First-principles data

Crystal  Symmetry  System  Theory  Remark  Surface energy γ [J/m²]
wurtzite AlN  No. 186  (10-10) surface plane, 13.5 Å film  revTPSS  doubtful: it includes the strain energy of another functional's geometry  2.3
TiBi2AlO6  R-3  (11-20) surface, 11.1 Å film  LDA  doubtful: it includes the strain energy of another functional's geometry  0.7